Simulation summary

r2SCAN+rVV10 gives the reaction WF6 → WF5* + F* at a full inhibitor layer of butanethiol (bound by BuSH → C4H9S* + ½ H2; 6.1 per nm²), less one molecule per cell, on bare W(110) surface (A = 1.48 nm² per cell) (remark: the inhibitors move aside, over an unknown barrier; the reference layer relaxed to a lower form) a reacting W-F distance at the transition state (shorter of two) of 2.25 Å, a reacting W-F distance at the transition state (longer of two) of 2.64 Å and a reacting W-W distance at the transition state of 3.21 Å.